Computed values

compound; case; theory; remark; harmonic wavenumber [cm-1]
α-cristobalite SiO2(101) with 4.9 single silanols per nm²; band of the O-H stretch of hydrogen-bonded OH bonded to Si (one mode per cell) at the reacting site after the step O-HfCl2(OH)* + H2O → O-HfCl(OH)2* + HCl (earlier: HfCl4 binds at O-H and loses Cl as HCl, then H2O replaces the grafted group's Cl with OH, releasing HCl), 1.6 nm² cell; DFT-PBEsol; "such values missed their lab check in r2SCAN+rVV10; the product may have lower forms"; 3094